Calculated properties

CsCl-type MgAu, -1.5% biaxial strain in the (111) plane by DFT (PBE) => lattice constant a 3.282 Å, density 10.40 g/cm³, mean distance to the nearest neighbour 2.826 Å, shortest distance from Au to its first shell of neighbours 2.826 Å, longest distance from Au to its first shell of neighbours 2.891 Å, strain normal to the (111) plane 1.052 %; vs observed: unstrained MgAu (CsCl type (B2), Pm-3m): a = 3.266 Å
delafossite AuAlO2 in R-3m, rhombohedral by DFT-LDA => hole mass (harmonic mean over directions) 0.373 m_e, shear modulus (Hill average) 80.06 GPa, Young's modulus (Hill average) 212.9 GPa, elastic constant C11 341.2 GPa, elastic constant C12 109.8 GPa
LaIr3Si2 in P6/mmm, hexagonal, -3% biaxial strain in the (0001) plane, other dimensions held by r2SCAN meta-GGA => energy relative to the unstrained cell 48.80 meV/atom, mean in-plane stress, positive in tension -16.57 GPa
RuIr2Co2 in I4/mmm, tetragonal by DFT (PBEsol) => density 15.98 g/cm³, mean distance to the nearest neighbour 2.538 Å, lattice constant a 2.655 Å, lattice constant c 17.79 Å, mean distance from the Ir site to its 12 nearest neighbours 2.637 Å
ordered Hf0.4Ti0.6N in I4/mmm, tetragonal by DFT (PBEsol) => volume 10.2 Å³/atom
Pb2HfZrO6 in P4/mmm, tetragonal by AM05 => calculated band gap 2.41 eV
Pb2SnZr3O9 in P-3m1, trigonal by DFT (PBE) => calculated band gap 2.25 eV
ordered Sc0.5In0.5N in Cm, monoclinic by RPBE => mean electron effective mass 0.23 m_e
LiLaSn2O6 in Pmm2, orthorhombic by DFT (PBE) (remark: doubtful) => hole mass (harmonic mean over directions) 1.676 m_e
AlNbO4 in Pnc2, orthorhombic by DFT (PBE) => calculated smallest direct gap 3.325 eV
ordered GaP0.5As0.5 in P3m1, trigonal by DFT (PBE) => lattice constant a 3.964 Å, lattice constant c 6.535 Å, density 4.580 g/cm³, mean distance to the nearest neighbour 2.414 Å
B2 RuZr by PBE+SOC => density of states within about 0.2 eV of the Fermi level 0.301 states/eV per atom, mean Fermi velocity 6.388 10⁵ m/s
VSnHfSe6 in P3m1 by DFT-LDA => density of states within about 0.2 eV of the Fermi level 0.355 states/eV per atom, spin polarisation near the Fermi level 63.85 %, largest spin moment on one atom 1.213 μB
BaSrSbCl in P4/mmm, tetragonal, on the lattice of BaSrAsCl by r2SCAN meta-GGA => density of states within about 0.2 eV of the Fermi level 0.068 states/eV per atom, shear modulus (Hill average) 22.46 GPa, Young's modulus (Hill average) 58.45 GPa, elastic constant C11 76.73 GPa, elastic constant C12 50.85 GPa, elastic constant C13 10.51 GPa
ordered Sn0.5Si0.5O2 in F-43m, cubic by rev-vdW-DF2 => shear modulus (Hill average) 10.98 GPa, Young's modulus (Hill average) 31.75 GPa, elastic constant C11 102.3 GPa, elastic constant C12 96.45 GPa, elastic constant C44 24.36 GPa
rock-salt SnSb, +1% uniaxial strain along [001], other dimensions held by DFT (PBEsol) => density of states within about 0.2 eV of the Fermi level 0.455 states/eV per atom, mean Fermi velocity 13.43 10⁵ m/s, energy relative to the unstrained cell 1.271 meV/atom, uniaxial stress, positive in tension 1.378 GPa
ZnSn3O4 in P4mm, tetragonal by r2SCAN+D3(BJ) => hole mass (harmonic mean over directions) 0.844 m_e
HfSi3C2Ge2 in P3m1, trigonal, at 12 GPa by DFT (PBE) => volume 13.9 Å³/atom
SnSi5C6 in C2, monoclinic, at 10 GPa by r2SCAN meta-GGA => longest distance from Sn to its first shell of neighbours 2.101 Å, change in volume -4.293 %
Ga4AlP2As3 in I-4m2, tetragonal by GFN1-xTB (tight binding) => volume 22.9 Å³/atom
hexagonal diamond Si in P63/mmc, +2.4% uniaxial strain along [0001] by PET-OMAD-S (machine-learned potential) => lowest optical phonon at the zone centre (negative if imaginary) 101.0 cm⁻¹
In3Al3N4Sb2 in P3m1, trigonal by PBE+D3(BJ) => density 5.946 g/cm³, mean distance to the nearest neighbour 2.209 Å, lattice constant a 3.199 Å, lattice constant c 22.84 Å, mean distance from the Sb site to its first shell of neighbours 3.042 Å
BaCO3 in R3m, rhombohedral by DFT (PBE) => formation energy -2.24 eV/atom; vs observed: BaCO3 (Pnma): formation enthalpy = -1218 kJ/mol (298 K)
rock-salt AgCl in Fm-3m, cubic by r2SCAN meta-GGA => mean electron effective mass 0.29 m_e; vs observed: electron mass = 0.43 m_e (polaron)